Q: What does LDA give for CoNbPt₂ in P4/mmm (remark: doubtful: it includes the strain energy of another functional's geometry)?
A: The formation energy is -0.51 eV/atom.

Q: What does PBE+U give for Fe₆Mg₄MoO₁₆ in Fmm2?
A: The formation energy is -2.09 eV/atom.